When Pd3Ge2 (space group #187) (in the Ni3Ge2 lattice) is calculated with LDA, the density of states N(E) averaged over approximately EF ± 0.2 eV is 0.323 states/eV per atom.

When HfSeTe (space group P3m1) (at 2 GPa) is calculated with r²SCAN+rVV10, the calculated energy gap is 0.0 eV.

When AuIn2Sn2Sb (space group #160) (+2.4% equibiaxial strain in (0001)) is calculated with r²SCAN (remark: doubtful), the longest Sn–X distance (X = first-shell neighbor) is 3.342 angstrom.

We ran MACE-MPA-0 (machine-learned potential) on 2H-Si (+4.5% equibiaxial strain in (0001)) and found that its strain energy Es is 49.33 meV per atom and its avg. in-plane stress (+ = tension) is 7.917 GPa.